DFT results

Compound; Case; Functional; Remark; Result
dissociation of adsorbed H2O into adsorbed OH and H on CO-precovered Mo(321) (9.0 CO per nm²); supercell area of 1.11 nm²; harmonic transition-state theory on r2SCAN+rVV10//rev-vdW-DF2; "the same calculation in rev-vdW-DF2 missed its lab check on clean surfaces' barriers; the layer has a lower arrangement that the search missed; the layer rearranges into a higher form than its reference, and a lower one may exist; the search may have missed a lower arrangement of the layer; any barrier to entering the layer is left out"; log10 of the reactive uptake coefficient at 300 °C, excluding site blocking by the layer -1.4
unsupported (100) nanosheet comprising 6 cationic layers of orthorhombic Pca21-HfO2; polar c axis, 1×2 lateral cell of 51 Å², no passivation, 1 substitutional Zr on Hf in the first cation layer; one-shot HSE06 on r2SCAN+rVV10 orbitals and geometries; the same calculation in r2SCAN+rVV10 missed its lab check; segregation energy from the film's middle (negative if favorable) -0.107 eV per Zr
reaction SiH2I2* → SiH2I* + I* on Si-terminated MnP-type RhSi(011) (axes b < a < c) precovered with 10.1 F per nm²; supercell area of 1.58 nm²; RPBE//rev-vdW-DF2; "the layer has a lower arrangement that the search missed; the barrier may be too high, as the path starts above the reactants' lowest state; the surface itself rearranges; counts from the reactant's rearranged layer; the top may be too high, as its layer is in a higher form than the reactant's; may include a further rebuilding of the surface"; TS energy vs. gas-phase reactant 3.99 eV
alpha-Al2O3; C_Al-La_Al, charge 0, spin 1/2, about C1 symmetry, nucleus: C with 3 O at 1.34 to 1.42 Å, part of the defect and with the most spin; r2SCAN on HSE06 geometries; -; ∫(ρ↑ − ρ↓) dV over the atom's Voronoi cell 0.693 electrons
SiH(NMe2)3 adsorbed on aminated monoclinic HfO2(001), with 3.8 bridging NH2 and 3.8 bridging OH per nm²; molecular adsorption, coverage 0.95 nm⁻²; RPBE-D3//r2SCAN+rVV10; "not checked against measurements; the surface is metastable, as it has a lower form"; ΔE_ads (negative means binding) -0.88 eV
wurtzite GaN; Al_Ga-H_i, total magnetic moment 1 μB for q = 0 and 0 μB for q = -1; DD-r2SCAN + one-dimensional multiphonon theory with HSE06 coupling; "one charge is never the lowest (negative U); the pair isn't bound at some charges; from an extrapolated curve; other routes probably dominate; such values missed their lab check badly, and real capture can be far faster"; σp(T = 300 K) for direct multiphonon capture of a hole at a defect of charge -1 1.2e-18 cm²
2H-AlN; Co_Al, charge +1, spin 5/2, about C3v symmetry, nucleus: Al with 4 N at 1.89 Å, 4.99 Å from the atom with the most spin; r2SCAN on HSE06 geometries; the isotropic part lacks core polarization; "isotropic component of the aluminum-27 hyperfine interaction 0.15 MHz; ²⁷Al dipolar hyperfine coupling b (A∥ = a_iso + 2b) 0.16 MHz"
clean Si(100)-p(2×2) asymmetric-dimer surface after addition of 13.5 F/nm²; one impact of a neutral 35 eV Ar atom, target at 0 K, bombarded at normal incidence, line of incidence 0.72 Å from F (1.0 Å above the surface) and 1.81 Å from Si (0.2 Å deep), depth zero at the highest host atom, negative on the vacuum side; r2SCAN molecular dynamics; one trajectory, not a mean; "rise in potential energy 1 fs into the simulation -0.01 eV; rise in potential energy 6 fs into the simulation 0.11 eV; rise in potential energy 11 fs into the simulation 1.56 eV; rise in potential energy 16.4 fs into the simulation 8.76 eV; rise in potential energy 18.8 fs into the simulation 11.65 eV; rise in potential energy 23.3 fs into the simulation 11.98 eV"